Formula & Space group & System & Method & Remark & Result \\
\hline
β-gallium oxide & C2/m & Mg-on-Ga substitution paired with a Ca-on-Ga substitution, most stable geometry for each charge state & r²SCAN & the pair may not be bound; not checked against measurements & V_rel (q = -2, EF = VBM) 16.6 Å³; relaxation volume of the defect with charge -2, electron chemical potential at the CBM 2.1 Å³; linear strain dependence of the formation energy under in-plane biaxial tension on (001), defect charge -2, Fermi level pinned at the valence band edge -300 meV/%; strain sensitivity of the charged-state formation energy at the VBM, q = -2, uniaxial tensile stress along [100], signed per unit tensile strain -71 meV/% \\
3C-gallium phosphide & - & Au in an interstitial position, at the energy minimum of the migration path & PBEsol & a rival form or path lies close; not checked against measurements & V_rel (q = -1, EF = VBM) 21.0 Å³; relaxation volume of the defect with charge -1, electron chemical potential at the CBM 24.4 Å³ \\
CaF2 & Fm-3m & interstitial Ga, in the lowest form on its migration path & r²SCAN & depends on the cell's size; an unsure charge correction; not checked against measurements & V_rel (q = +3, EF = VBM) 31.1 Å³; relaxation volume of the defect with charge +3, electron chemical potential at the CBM 63.3 Å³ \\
wurtzite BeO & P63mc & vacancy of Be next to a vacancy of Be, in its lowest form at each charge & HSE06 & the spin is unsure; not checked against measurements & V_rel (q = -1, EF = VBM) 5.4 Å³; relaxation volume of the defect with charge -1, electron chemical potential at the CBM -2.6 Å³; linear strain dependence of the formation energy under in-plane biaxial tension on (001), defect charge -1, Fermi level pinned at the valence band edge -188 meV/%; rate of change of the formation energy with uniaxial-stress tensile strain along [100], q = -1, Fermi energy at the valence band edge, lowest value over orientations -75 meV/%; maximum strain derivative of the defect formation energy over orientations, uniaxial tension along [100], charge state -1, Fermi level at the VBM -65 meV/% \\
anatase (titanium dioxide) & - & Au in an interstitial position, at the energy minimum of the migration path & r²SCAN & not checked against measurements & V_rel (q = +1, EF = VBM) 12.0 Å³; relaxation volume of the defect with charge +1, electron chemical potential at the CBM 11.5 Å³ \\
rutile tin dioxide & - & vacancy on the O sublattice paired with a Zn-on-Sn substitution, most stable geometry for each charge state & r²SCAN & not checked against measurements & V_rel (q = +2, EF = VBM) 1.9 Å³; relaxation volume of the defect with charge +2, electron chemical potential at the CBM 19.0 Å³; linear strain dependence of the formation energy under in-plane biaxial tension on (001), defect charge +2, Fermi level pinned at the valence band edge 50 meV/%; rate of change of the formation energy with uniaxial-stress tensile strain along [100], q = +2, Fermi energy at the valence band edge, lowest value over orientations -21 meV/%; maximum strain derivative of the defect formation energy over orientations, uniaxial tension along [100], charge state +2, Fermi level at the VBM 41 meV/% \\
Al2Ca & Fd-3m & one added atom of calcium, on an Al site, having kicked out the Al atom & r²SCAN & - & Ω_rel (supercell size: 192 sites) 52.2 Å³; shortest defect–Al distance 2.99 angstrom \\
hafnon (hafnium silicate) & - & vacancy on the O sublattice paired with an Y-on-Hf substitution, most stable geometry for each charge state & HSE06 & not checked against measurements & V_rel (q = +1, EF = VBM) 8.2 Å³; relaxation volume of the defect with charge +1, electron chemical potential at the CBM 12.1 Å³; linear strain dependence of the formation energy under in-plane biaxial tension on (001), defect charge +1, Fermi level pinned at the valence band edge -128 meV/%; rate of change of the formation energy with uniaxial-stress tensile strain along [100], q = +1, Fermi energy at the valence band edge, lowest value over orientations -116 meV/%; maximum strain derivative of the defect formation energy over orientations, uniaxial tension along [100], charge state +1, Fermi level at the VBM -6 meV/% \\
bixbyite yttrium oxide & - & Si in an interstitial position, at the energy minimum of the migration path & PBEsol & a rival form or path lies close; not checked against measurements & relaxation volume in charge state 0 15.7 Å³ \\
tetragonal germanium dioxide & - & Si-on-Ge substitution paired with a Ga-on-Ge substitution, most stable geometry for each charge state & DD-r²SCAN & not checked against measurements & relaxation volume in charge state 0 -0.4 Å³ \\
4H-silicon carbide & P63mc & Cl-on-C substitution paired with a B-on-C substitution, most stable geometry for each charge state & r²SCAN & not checked against measurements & V_rel (q = +1, EF = VBM) 16.2 Å³; relaxation volume of the defect with charge +1, electron chemical potential at the CBM 16.5 Å³; linear strain dependence of the formation energy under in-plane biaxial tension on (001), defect charge +1, Fermi level pinned at the valence band edge -448 meV/%; rate of change of the formation energy with uniaxial-stress tensile strain along [100], q = +1, Fermi energy at the valence band edge, lowest value over orientations -180 meV/%; maximum strain derivative of the defect formation energy over orientations, uniaxial tension along [100], charge state +1, Fermi level at the VBM -176 meV/% \\
zinc-blende ZnS & F-43m & Ag-on-Zn substitution, most stable geometry for each charge state & DD-r²SCAN & not checked against measurements & relaxation volume in charge state 0 6.4 Å³; minimum dE_f/dε over defect orientations for biaxial tensile strain in the (001) plane, charge state 0 -82 meV/%; upper bound over defect orientations of the formation energy change per unit tensile biaxial strain in the (001) plane, defect charge 0 3 meV/%; strain derivative of the defect formation energy for uniaxial stress along [110] (tensile strain positive), charge state 0, minimum over defect orientations -42 meV/%; highest slope of formation energy vs. tensile strain among defect orientations, uniaxial stress along [110], charge 0 1 meV/% \\
wurtzite GaN & P63mc & Fe on Ga's site next to interstitial Be, in its lowest form at each charge & HSE06 & not checked against measurements & V_rel (q = +1, EF = VBM) 7.2 Å³; relaxation volume of the defect with charge +1, electron chemical potential at the CBM 13.3 Å³; linear strain dependence of the formation energy under in-plane biaxial tension on (001), defect charge +1, Fermi level pinned at the valence band edge -89 meV/%; rate of change of the formation energy with uniaxial-stress tensile strain along [100], q = +1, Fermi energy at the valence band edge, lowest value over orientations -32 meV/%; maximum strain derivative of the defect formation energy over orientations, uniaxial tension along [100], charge state +1, Fermi level at the VBM -27 meV/% \\
ferroelectric orthorhombic hafnium oxide & - & vacancy on the O sublattice paired with an Y-on-Hf substitution, most stable geometry for each charge state & r²SCAN & not checked against measurements & V_rel (q = -1, EF = VBM) 4.9 Å³; relaxation volume of the defect with charge -1, electron chemical potential at the CBM 3.2 Å³; linear strain dependence of the formation energy under in-plane biaxial tension on (001), defect charge -1, Fermi level pinned at the valence band edge -104 meV/%; strain sensitivity of the charged-state formation energy at the VBM, q = -1, uniaxial tensile stress along [100], signed per unit tensile strain -4 meV/% \\
θ-alumina & - & N-on-O substitution paired with a Mg-on-Al substitution, most stable geometry for each charge state & DD-r²SCAN & not checked against measurements & V_rel (q = +1, EF = VBM) 8.1 Å³; relaxation volume of the defect with charge +1, electron chemical potential at the CBM 15.4 Å³ \\
zinc-blende SiGe & F-43m & Re on Si's site, an ordered alloy, in its lowest form at each charge & r²SCAN & not checked against measurements & V_rel (q = +1, EF = VBM) 4.9 Å³; relaxation volume of the defect with charge +1, electron chemical potential at the CBM 2.1 Å³; linear strain dependence of the formation energy under in-plane biaxial tension on (001), defect charge +1, Fermi level pinned at the valence band edge -33 meV/%; strain sensitivity of the charged-state formation energy at the VBM, q = +1, uniaxial tensile stress along [110], signed per unit tensile strain -16 meV/% \\